Calculated properties

formula; case; functional; remark; vacuum level on the side the polarization points toward minus that on the opposite side [eV]
isolated slab with 8 metal-atom layers built from bulk ferroelectric Pca21 HfO2 in the (101) orientation; polar axis ∥ c, 1 O_ads (peroxide)/36 Å² on each face; r2SCAN+rVV10; "not checked against measurements; it may have no barrier to the lower form; only metastable"; -2.94
isolated slab with 6 metal-atom layers built from bulk ferroelectric Pca21 Hf0.5Zr0.5O2 in the (100) orientation; polar along c, Hf and Zr ordered in alternate layers, after adsorption of 2 NH3 on each face of the 26 Å² cell; r2SCAN+rVV10; "not checked against measurements; sensitive to the arrangement of H"; -0.31